First-principles data

amorphous gallium-zinc oxide (5:1 Ga:Zn), O atom (bonded to 3 Ga; 3.38 Å from the defect) at an O vacancy with one H 2.2 Å away (charge -1; as H on metal; the missing O was bonded to 2 Ga and 1 Zn; the metals nearest to the vacant site are Ga at 1.6 Å, Ga at 1.7 Å, Zn at 2.4 Å, Ga at 3.0 Å and Ga at 3.1 Å) by LAK on r²SCAN geometries (remark: such values missed their lab check; a learned potential made the glass; metals trap two of the electrons) -> ¹⁷O quadrupole coupling constant (C_Q) 4.60 MHz
amorphous indium-gallium oxide (1:5 In:Ga), O atom (bonded to 3 Ga; 2.21 Å from the defect) at an O vacancy with two H 3.9 and 4.1 Å away (charge 0; as two H on metals; the missing O was bonded to 3 Ga; the metals nearest to the vacant site are Ga at 2.1 Å, Ga at 2.1 Å, Ga at 2.8 Å, Ga at 2.9 Å and Ga at 2.9 Å) by DFT (r2SCAN) (remark: such values missed their lab check; a learned potential made the glass; includes a lasting rearrangement of the glass) -> ¹⁷O quadrupole coupling constant (C_Q) -3.78 MHz, asymmetry ηQ of the quadrupole coupling tensor 0.76
amorphous indium-gallium oxide (2:1 In:Ga), O atom (bonded to 2 In and 1 Ga; 3.88 Å from the defect) at an O vacancy holding two H (charge +2; as one H on metal and a hydroxyl; the missing O was bonded to 1 In and 2 Ga; nearest metals Ga at 1.8 Å, Ga at 2.0 Å, In at 2.6 Å, In at 3.3 Å and In at 3.3 Å) by DFT (r2SCAN) (remark: such values missed their lab check; a learned potential made the glass; includes a lasting rearrangement of the glass) -> ¹⁷O quadrupole coupling constant (C_Q) 5.95 MHz, asymmetry ηQ of the quadrupole coupling tensor 0.06
amorphous InGaZnO4 (cooled at 3 K/ps), O atom (bonded to 1 In, 1 Ga and 1 Zn; 2.49 Å from the defect) at interstitial H (charge -1; as H on metal; nearest metals In at 1.8 Å, Zn at 2.5 Å, Ga at 2.9 Å, In at 3.1 Å and Ga at 3.1 Å) by LAK on r²SCAN geometries (remark: such values missed their lab check; a learned potential made the glass; usually not the lowest form at this charge; includes a lasting rearrangement of the glass) -> ¹⁷O quadrupole coupling constant (C_Q) 4.32 MHz
amorphous In-Ga oxide (In:Ga = 1:2), O atom (bonded to 1 In and 2 Ga; 2.66 Å from the defect) at an O vacancy holding one H (charge +1; as H on metal; the missing O was bonded to 3 Ga; nearest metals Ga at 1.6 Å, Ga at 2.8 Å, Ga at 2.9 Å, In at 3.1 Å and Ga at 3.5 Å) by HSE06 on r²SCAN geometries (remark: such values missed their lab check; a learned potential made the glass) -> ¹⁷O quadrupole coupling constant (C_Q) 5.24 MHz
amorphous indium-zinc oxide (2:1 In:Zn), O atom (bonded to 3 In; 3.70 Å from the defect) at an O vacancy holding two H (charge 0; as two H on metals; the missing O was bonded to 4 In; nearest metals In at 1.9 Å, In at 2.1 Å, In at 2.4 Å, In at 2.6 Å and In at 3.4 Å) by DFT (r2SCAN) (remark: such values missed their lab check; a learned potential made the glass) -> ¹⁷O quadrupole coupling constant (C_Q) 3.58 MHz, asymmetry ηQ of the quadrupole coupling tensor 0.27
amorphous In-Ga-Zn oxide (In:Ga:Zn = 3:2:1), O atom (bonded to 2 In, 1 Ga and 1 Zn; 3.13 Å from the defect) at an O vacancy holding one H (charge +1; as H on metal; the missing O was bonded to 1 In, 2 Ga and 1 Zn; nearest metals Ga at 1.8 Å, In at 2.0 Å, Ga at 2.6 Å, Zn at 3.1 Å and Ga at 3.2 Å) by HSE06 on r²SCAN geometries (remark: such values missed their lab check; a learned potential made the glass) -> ¹⁷O quadrupole coupling constant (C_Q) 3.92 MHz
a-InGaZnO (In:Ga:Zn = 3:1:1), O atom (bonded to 1 In, 1 Ga and 1 Zn at 1.89 to 2.01 Å), quenched, defect-free, sample ID 5 by HSE06 on r²SCAN geometries (remark: such values missed their lab check; a learned potential made the glass) -> ¹⁷O quadrupole coupling constant (C_Q) -5.46 MHz